DFT results

Calculations on Be6TeO5 (space group P31m, no. 157) with LDA (remark: doubtful) yield a hole mass (harmonic mean over directions) of 2.344 m_e. With PBEsol, we obtain for Sr2AgO2I (space group R-3m, no. 166) a volume of 24.2 Å³/atom. Calculations on In3Al2Sb2As3 (space group R3m, no. 160) (-2% [1-100] uniaxial strain) with PBEsol (remark: without LO-TO splitting) yield a highest zone-center phonon frequency of 355 cm-1. Calculations on AgInSn2 (space group P4/mmm, no. 123) (+6.75% shear, axes [100] and [001]) with AM05 yield a lowest optical phonon at the zone centre (negative if imaginary) of 33.90 cm⁻¹. With PBEsol, we obtain for Mo2W7 (space group P-3m1, no. 164) a volume of 15.6 Å³/atom. Calculations on ZrMoS4 (space group Pmmn, no. 59) (+1.2% [100] uniaxial strain) with GFN1-xTB (tight binding) (remark: doubtful: it relaxed to a cell whose proportions differ from the given one's by over 8%) yield a lowest optical phonon at the zone centre (negative if imaginary) of 24.94 cm⁻¹. Calculations on Ga6P2As3Sb (space group P-4m2, no. 115) (+2% (001) biaxial strain) with PBEsol yield a volume of 23.1 Å³/atom. Calculations on BaSrCuAg (space group F-43m, no. 216) with HISS yield a bulk modulus of 24 GPa. With r²SCAN, we obtain for CdHg2ZnS4 (space group I-42m, no. 121) a hole mass (harmonic mean over directions) of 0.222 m_e. Calculations on V3B4 (space group Immm, no. 71) (+1% [100] uniaxial strain) with r²SCAN yield a lowest optical phonon at the zone centre (negative if imaginary) of 247.6 cm⁻¹. With r²SCAN, we obtain for Sr2RhAl (space group R3m, no. 160) a formation energy of -0.47 eV/atom. Calculations on KLiGa2S4 (space group I-4, no. 82) with r²SCAN yield a formation energy of -1.14 eV/atom.